{"formula": "orthorhombic ordered Rb₀.₅Li₀.₅CuBr₂", "sg": "I222, orthorhombic", "xc": "MS-PBEl", "average electron effective mass [m_e]": 0.66}
{"formula": "rhombohedral ordered Ga₀.₇₅Al₀.₂₅P₀.₅Sb₀.₅", "sg": "R3m, rhombohedral", "xc": "vdW-DF2", "lowest zone-center optical phonon frequency (negative if imaginary) [cm⁻¹]": 41.82}